First-principles data

Q: What does rev-vdW-DF2 give for SiCl3OC(CH3)(CHC(CH3)(O)) adsorbed on Ni/Si-terminated NiSi(010) (axes b < a < c) (remark: a lower, chelated state may have been missed)?
A: The shortest C-Ni distance (adsorbate C, surface Ni) is 2.17 Å, the shortest C-Si distance (adsorbate C, surface Si) is 2.00 Å, the shortest O-Si distance (adsorbate O, surface Si) is 1.71 Å, the longest intra-adsorbate C-C bond length is 1.52 Å, the max. C-O bond length (adsorbate) is 1.58 Å and the O-Si bond length of the adsorbed species is 1.68 Å.